{"formula": "Mg₅RhPd₅Pb", "sg": "P4/nmm, tetragonal", "case": "(001)-oriented surface", "xc": "DFT-r2SCAN", "remark": "on (001), S next to Pb, H to Rh", "dissociative chemisorption energy of H₂S with fragments on neighbouring sites at the r²SCAN level [eV]": -0.23}